Q: What does r²SCAN give for VFeSb [P-3m1]?
A: The shear modulus is 47.4 GPa, the Young's modulus is 123 GPa, the Poisson ratio is 0.30, the density is 7.83 g/cm³, the hydrostatic bulk modulus is 89.0 GPa and the universal anisotropy index is 2.2.

Task: estimate the r²SCAN result for La5Mg4Ga4 [I4/m].
Answer: quadrupole coupling size (Ga) 16.5 MHz and highest NQR line (Ga) 8.70 MHz

Task: estimate the r²SCAN result for AuCa₈Zn₂ [C2/m].
Answer: resistivity times mean free path along worst axis 42.6 ×10⁻¹⁶ Ω m²

Task: estimate the r²SCAN result for CoPt₂Sc₈ [C2/m].
Answer: mean spins by Hirshfeld partitioning (Co) 1.08 μB

Task: estimate the r²SCAN+rVV10 result for ClH₂O₂Yb [Pnma] (absolute temperature 300 K).
Answer: median lifetime (heat carriers along the worst direction) 30 ps

Q: What does r²SCAN + SOC give for holes in the valence band of C₄H₂KN₃O [P2₁/c] (remark: The holes are so heavy that they may hop rather than move in bands, which the calculation assumes)?
A: The Seebeck coefficient at 900 K (doping 1e+18 per cm³) is 819 μV/K, the Seebeck coefficient at 900 K (doping 1e+19 per cm³) is 621 μV/K, the Seebeck coefficient at 900 K (doping 1e+20 per cm³) is 422 μV/K and the Seebeck coefficient at 900 K (doping 1e+21 per cm³) is 218 μV/K.

Task: estimate the r²SCAN+rVV10 result for BY [R3̄m].
Answer: plasma frequency 4.06 eV, rms Fermi velocity 4.13 ×10⁵ m/s, resistivity times mean free path 12.9 ×10⁻¹⁶ Ω m², lowest plasma frequency 3.36 eV, highest plasma frequency 4.37 eV and resistivity times mean free path along best axis 11.2 ×10⁻¹⁶ Ω m²

Q: What does r²SCAN give for CaCl₈CsFe₂ [C2/m]?
A: The magnon bandwidth is 2.8 meV.

Task: estimate the r²SCAN+rVV10 result for FePd₂Se₆ [C2/m].
Answer: states at the Fermi level per eV per atom of its element (Fe 3d) 0.51, states at the Fermi level per eV per atom of its element (Pd 4d) 0.15 and states at the Fermi level per eV per atom of its element (Se 4p) 0.26

Task: estimate the r²SCAN+rVV10 result for Cmc2₁ Si₂N₂O(110) covered by P4̄3m Cu₃VS₄(110).
Answer: work of separation 0.86 J/m² and interface dipole 0.56 eV

Task: estimate the r²SCAN+rVV10 result for Ge₂IrRhSr₂ [Ibam].
Answer: field gradient's asymmetry (Rh) 0.76

Task: estimate the r²SCAN result for AgNiBr4 [P2/m].
Answer: mean spins with what they induce (Ag) 0.92 μB and mean spins with what they induce (Ni) 2.07 μB

Task: estimate the r²SCAN with HSE06 band edges result for interstitial Zn in MgZn3O4 [Cm] (in the growth that favours it most) (remark: further charges may be stable).
Answer: formation energy with Fermi level at valence band top (charge +1) 0.83 eV

Q: What does r²SCAN give for Au₂Ni₂Pd₅ [P1̄]?
A: The field gradient's asymmetry (Ni) is 0.72, the field gradient Vzz (Au) is 4.21 ×10²¹ V/m² and the field gradient's asymmetry (Au) is 0.76.

Q: What does revTPSS give for antimonselite (antimony selenide)?
A: The energy of formation is -0.3 eV per atom.
Experimentally, it has a formation enthalpy of -127.7 kJ/mol (298 K).

Task: estimate the r²SCAN result for AlLa₂Pt₂ [C2/c].
Answer: field gradient Vzz (Pt) 39.2 ×10²¹ V/m² and field gradient's asymmetry (Pt) 0.13